According to ωB97X-D3(BJ), gaseous Si(OH)2⁺ (doublet, cation of: dihydroxosilicon) has a q_Hirshfeld(Si) of 0.88 e, a Hirshfeld q(OH) per ligand of 0.06 e, a Hirshfeld N_α − N_β for the Si atom of 0.74 and a Hirshfeld spin population on each OH ligand of 0.13.
According to hybrid DFT (HSE06), Na(i) in YAl3N4 (Cm, No. 8) (atomically ordered alloy, each species in equilibrium with its pure elemental phase) (remark: a lower state may be missing; not checked against measurements) has a defect formation energy at mid-gap of 0.88 eV, a favoured charge state with the Fermi energy at the middle of the band gap of 1 e and a formation energy in the +1 charge state with the Fermi level at the valence band maximum of -0.99 eV.
According to rev-vdW-DF2, the band of the bend of OH bonded to three Y (the lower in wavenumber of 2 such; 6 modes per cell) on hydroxyl-bearing (111) face of Y2O3 (bixbyite structure) with 3.1 OH per nm² in bridging sites (in-plane cell area of 1.9 nm²) (remark: not checked against measurements) has an IR intensity per cell from the dynamic dipole normal to the surface of 13 km/mol.
At the PBE0-D3(BJ)//ωB97X-D3(BJ) level, gaseous Mo(iPrCp)⁺ (triplet, rearranged, cation of: (isopropylcyclopentadienyl)molybdenum) (remark: the singlet is spin-contaminated, so the true gap is probably about twice this) shows a ΔE(triplet → singlet) excluding zero-point energy of 0.35 eV.
At the rev-vdW-DF2 level, NMe3 adsorbed on bare RuO2(110) (0.85 intact molecules per nm²) (remark: the same calculation in r2SCAN+rVV10 missed its lab check) shows an adsorption energy, defined as E(adsorbate/surface) − E(surface) − E(free adsorbate) of -1.71 eV.
According to LDA on r2SCAN+rVV10 geometries, O_N at the 180° domain wall parallel to (21-30) in hexagonal wurtzite GaN (IDB*-type boundary kinked every 2½ cells, advancing by displacement of its kinks, defect in the +1 charge state, 87 Å² of wall per defect) (remark: not checked against measurements) has an E_b of the pristine domain wall (same wall area) of 1.146 eV.
At the DD-PBE0 level, chlorine substituting for oxygen in amorphous gallium zinc oxide with Ga:Zn = 1:2 (oxygen position formerly bound to gallium (1.92 Å) and zinc (1.96, 1.99, 2.09 Å), electron chemical potential at the CBM, atomic references ½Cl2 and ½O2) (remark: a learned potential made the glass; not checked against measurements; one site in one model; includes a lasting rearrangement of the glass) shows a charged-state formation energy (q = +1) of 1.85 eV and a charged-state formation energy (q = -1) of 2.00 eV.
According to rev-vdW-DF2//r2SCAN+rVV10, HfCl4 adsorbed on a full inhibitor layer of butyltrihydroxysilane (bound by Si(nBu)(OH)3 + NH2* → SiC4H11O3* + NH3; 3.4 per nm²), less one molecule per cell, on a-Si3N4 with an areal density of 4.3 per nm² for NH2 and 4.3 per nm² for NH (A = 1.16 nm² per cell) (remark: not checked against measurements; one patch of a glass that a learned potential made; the reference layer relaxed to a lower form; the slab has a lower form) has an energy of molecular adsorption, with negative values meaning bound of -1.47 eV.
At the RPBE//r2SCAN+rVV10 level, the reaction Si3H8(g) → SiH(SiH3)2* + H* (dissociative adsorption) at neighbouring atoms of two dimers in one row (bare Si and bare Si) on adsorbate-free Si(001)-(2×1) (A = 2.36 nm² per surface cell) (remark: not checked against measurements; a state with two lone dangling bonds may have a lower, spin-polarized form) shows an energy of the product relative to the separated reactants of -1.43 eV.
According to DFT (r2SCAN), the 11 non-hydroxyl O atoms (those within 4 Å of the defect) at interstitial H (charge +1; as a hydroxyl; nearest metals Zn at 2.3 Å, In at 2.6 Å, In at 2.8 Å, Ga at 2.8 Å and Zn at 3.3 Å) in amorphous In-Ga-Zn oxide (In:Ga:Zn = 1:1:2) (remark: not checked against measurements; a learned potential made the glass; without the cell's charged background, about 0.2 eV higher per unit of positive charge) has an initial-state ⟨E_B(defect) − E_B(no defect)⟩ for the O 1s level of the same atoms of 0.10 eV.
According to DFT (LDA), Li/Ta co-substituted wurtzite GaN with cation-site fractions of 12.5% Li and 12.5% Ta (fully relaxed, single Ga36Li6Ta6N48 SQS, single domain) (remark: not checked against measurements; the gap is narrow, which makes responses unsure) has an elastic tensor component C11 of 279 GPa, an elastic tensor component C12 of 131 GPa, an elastic tensor component C13 of 94 GPa, an elastic tensor component C33 of 231 GPa and an elastic tensor component C44 of 79 GPa.
According to hybrid DFT (HSE06), a Si atom (bonded to 3 Si at 2.37 to 2.42 Å; 1.9 Å from the defect's centre; 3.9 Å into the Si from the interface) at a Si vacancy (charge +1; spin moment 1 μB; 4.8 Å into the Si from the interface) in a stack of structural model 3 of SiO2 on (001)-oriented Si (remark: one small model of the interface) has an IAO partial charge on Si in the ground state of -0.02 e.
At the r2SCAN+rVV10 level, tetragonal (P42/nmc) ZrO2 with Al on 12.5% of the cation sites and compensating vacancies on 3.12% of the O sites, with the dopants filling adjacent cation planes in turn, normal to the polar phase's a axis (stress-free, Zr28Al4O62 cell) (remark: this method missed its lab check) shows an average clamped static dielectric constant of 35.0, a lowest eigenvalue of the clamped static dielectric tensor of 18.9, an intermediate principal component of the static permittivity tensor (clamped) of 40.3 and a maximum principal static dielectric constant, strain-clamped of 45.7.
According to rev-vdW-DF2, dissociation of adsorbed SiHOC(CH3)(CHC(CH3)(O)) into adsorbed SiOC(CH3)(CHC(CH3)(O)) and an adsorbed H atom on the (211) surface of Ir has a Si-H separation at the saddle point for the dissociating bond of 1.67 Å, a ν_imag of the transition state (magnitude, slab frozen) of 455 cm⁻¹, a net atomic Bader charges summed over the adsorbate in the transition state of 0.48 e and a zero-point energy correction to the forward activation energy of -0.13 eV.
At the r2SCAN+rVV10//rev-vdW-DF2 level, Ru(Me-amd) adsorbed on Ru(10-15) (Me-amd: N,N'-dimethylacetamidinate) (remark: the same calculation in rev-vdW-DF2 missed its lab check) shows a formation energy (reference phases: Ru(s), CH4(g), NH3(g), H2(g)) of 2.82 eV.
According to rev-vdW-DF2, MoF3 on the Si-terminated (110) surface of Mo5Si3 has an adsorption-induced change in zero-point energy of 0.05 eV, a q_Bader(ads) of -0.72 e, an adsorbate-induced work function change, one adsorbate per 1.01 nm² of 0.68 eV and a wavenumber of the stiffest harmonic adsorbate mode of 626 cm⁻¹.